We ran r²SCAN on ThOs2Si2 (space group I4/mmm, No. 139) (+3% uniaxial strain along [001], other dimensions held) and found that its calculated VBM–CBM gap is 0.00 eV. When MnTe (space group Cmc21) (-0.75% uniaxial strain along [010]) is calculated with HSEsol, the calculated VBM–CBM gap is 2.94 eV. In the lab, unstrained MnTe (B8, P63/mmc) shows an optical gap of 1.3 eV. We ran MS2 on MgHgSeTe (space group P3m1, No. 156) and found that its calculated VBM–CBM gap is 0.17 eV. We ran GW (G0W0 from PBE) on AlBN2 (space group P-4m2, No. 115) (+3.6% shear strain between [100] and [001]) and found that its calculated VBM–CBM gap is 4.48 eV.